Calculated properties

Within GGA-PBEsol, a (010) slab of NiPdSi [#38] (11.2 Å slab) is found to have a work function of 5.0 eV.

A sheet of BiSbSeTe2 [#160] (1L) was studied in DFT-LDA, where its theoretical band gap equals 0.6 eV.

Within HSE06@PBE, a (001) slab of GeSiN2O [#4] (19.3 Å slab) is found to have an IP of 7.5 eV.

A (100) slab of IrTiO4 [#65] (9.6 Å slab) was studied in GGA-PBE (remark: doubtful: it includes the strain energy of another functional's geometry), where its surface energy equals 1.3 J/m^2.

Within GGA-PBE, a (11-20) slab of Ni2SbTe2 [#194] (5.8 Å slab) is found to have a surface energy of 0.7 J/m^2.

Experiment gives NiMnSb (F-43m) a = 5.915 Å (MgAgAs type). half-Heusler NiMnSb [F-43m] was studied in GGA-PBE, where its lattice constant a equals 5.909 Å.

When Sn3N4 (γ, spinel, Fd-3m) is measured, the bulk modulus is 149 GPa (equation of state). Within GGA-PBE, β-Sn3N4 [P63/m] is found to have a bulk modulus B of 105 GPa.

ordered Sc0.5In0.5N [#59] was studied in PET-OMat-S (machine-learned potential), where its ΔEf equals -0.8 eV per atom.

A neutral Si vacancy (site 3 of 5) in SnSi7 [Cmm2] (24-atom cell, Sn-rich) was studied in PET-OMat-S (machine-learned potential), where its ΔEf equals 3.5 eV.

Zn4Si3GeN8 [#1] was studied in DFT-LDA (remark: doubtful), where its directionally averaged hole effective mass (harmonic mean) equals 1.536 m_e.

A C dopant on a N site (next to 4 Nb and 2 Ta) in ordered Ta0.5Nb0.5N [#25] (6.25% C-doped) was studied in GGA-PBEsol (remark: doubtful), where its N(E) within ~0.4 eV of EF equals 0.173 states/eV per atom.

Within PBEsol+D3(BJ), ordered AlAs0.6Sb0.4 [#8] is found to have a theoretical band gap of 1.0 eV.

A sheet of Zr4N4Cl3Br was studied in GGA-PBEsol, where its directionally averaged hole effective mass (harmonic mean) equals 0.434 m_e.

A sheet of monoclinic GaTe [#12] (N = 2 layers) was studied in PBE+D3 (remark: doubtful: the k-mesh, or the interpolation on it, may be too coarse), where its electron affinity (EA) equals 3.9 eV.

A sheet of PAsO4 [#62] (N = 2 layers) was studied in optB88-vdW, where its electron affinity (EA) equals 4.5 eV.

Within GGA-PBEsol, Rb4PCl [#31] is found to have a lattice constant a of 5.340 Å, a unit-cell parameter b of 8.943 Å, a lattice parameter c of 9.948 Å, a volumetric mass density of 2.854 g/cc, a ⟨dNN⟩ of 3.325 Å and a smallest interatomic separation of 3.279 Å.